{"compound": "cubic zirconium nitride (100) covered by hexagonal copper(II) sulfide (0001)", "method": "r2SCAN+rVV10", "work of separation [J/m²]": 2.22, "shortest distance across [Å]": 2.13, "contact potential [eV]": 3.52}
{"compound": "hexagonal BaAg₅(0001)/trigonal tin disulfide (0001) contact", "method": "r2SCAN+rVV10 with HSE06 band edges", "remark": "this method failed a lab check: a barrier's change between two metals on one substrate", "electron barrier [eV]": 0.25, "hole barrier [eV]": 2.04}
{"compound": "orthorhombic palladium diselenide (001)/hexagonal scandium oxysulfide (0001)", "method": "r2SCAN+rVV10 with HSE06 band edges", "valence offset (film less substrate) [eV]": 0.63}
{"compound": "P63/mmc Sc2O2S(0001) on C2/c Li3TaO4(001)", "method": "r2SCAN+rVV10", "work of separation [J/m²]": 1.13, "shortest distance across [Å]": 1.98, "interface dipole [eV]": 0.01}
{"compound": "cubic bismuth stannate (110) covered by cubic YAg(110)", "method": "r2SCAN+rVV10", "shortest distance across [Å]": 2.10, "interface dipole [eV]": -1.06}
{"compound": "Nb2AlC on Si(111)", "method": "DFT-r2SCAN", "interface energy [J/m²]": 0.53}
{"compound": "VRh₃–InGaP₂(001) interface", "method": "r2SCAN with HSE06 band edges", "remark": "this method failed its lab check", "electron barrier [eV]": 0.92, "hole barrier [eV]": 0.81}
{"compound": "niobium(100)–single-layer indium monoselenide interface", "method": "r2SCAN+rVV10 with HSE06 band edges", "remark": "the sheet didn't stay whole; this method failed a lab check: a barrier's change between two contacts, against spectra", "electron barrier [eV]": 0.935, "hole barrier [eV]": 1.477}